formula  symmetry  system  method  remark  result  lab value
delta-SnAu  P63/mmc  +0.8% biaxial strain parallel to (11-20)  DFT-PBEsol  -  DOS near E_F (about ±0.2 eV) 0.332 states/eV per atom; ⟨v_F⟩ 11.38 10⁵ m/s; Drude ħω_p (rms average over x, y and z) 7.302 eV; orientation-averaged ρλ product 11.13 10⁻¹⁶ Ω m²; strain-induced change in total energy 0.953 meV atom⁻¹; average of the two in-plane principal stresses (tension taken as positive) 0.798 GPa  -
B2 ScRu  Pm-3m  -  DFT-PBEsol  without LO-TO splitting  highest-frequency Γ mode without LO–TO splitting 221 1/cm  -
In2Ni3S2  R-3m  -  DFT-PBEsol  -  electron-phonon resistivity at 300 K 32.3 micro-ohm cm  -
elpasolite AgCs2SbCl6  -  +2.4% biaxial strain parallel to (111)  HSE06@PBE  -  calculated bandgap energy 2.26 eV  -
SnSi3  P3m1  -0.8% biaxial strain parallel to (0001)  PBE0  -  calculated bandgap energy 1.18 eV  -
zinc-blende GaP  -  under an applied pressure of 0.5 GPa  DFT-PBEsol  -  cell parameter a 5.429 Å; density 4.180 g/cm³; average nearest-neighbor distance 2.351 Å; minimum distance from Ga to its nearest neighbors 2.351 Å; maximum first-shell Ga–neighbour separation r_max 2.351 Å; ΔV/V -0.569 %  GaP (F-43m) at ambient pressure: density 4.1297 g/cm³ (single crystal, 300 K); GaP (zincblende, F-43m) at ambient pressure: a = 5.45 Å (300 K)
antifluorite Na2Se  Fm-3m  -  DFT-PBE  -  calculated direct gap E_g,dir 2.094 eV  -
zinc-blende BeTe  -  +1% [111] uniaxial strain  PBE+D3(BJ)  -  harmonic mean of the directional hole effective masses 0.270 m0  -
CsCl-type KI  -  -  SCAN  -  CBM effective mass 0.30 m0  KI (Fm-3m): electron mass 0.536 m_e (polaron mass, cyclotron resonance)
CuIr  P4/mmm  -  PET-OMAD-S (machine-learned potential)  -  elastic constant C44 99.84 GPa; ν_VRH 0.343; longitudinal wave velocity of the polycrystalline aggregate 4.562 km s⁻¹; aggregate shear-wave velocity V_S 2.229 km s⁻¹; Debye temperature from elastic constants 318.3 K  -
MoSiC2  P-4m2  -  SevenNet-0 (machine-learned potential)  -  ΔH_f 0.20 eV per atom  -
cubic perovskite BaLiF3  -  under an applied pressure of 8 GPa  DFT-PBEsol  without LO-TO splitting  highest-frequency Γ mode without LO–TO splitting 472 1/cm  -